Simulation summary

Task: estimate the r2SCAN+rVV10 with HSE06 band edges result for Au on Al's site in In3AlAs4 in P-43m (an ordered alloy) (remark: a charge may not be stable; a further charge may be stable).
Answer: lowest stable charge -2 e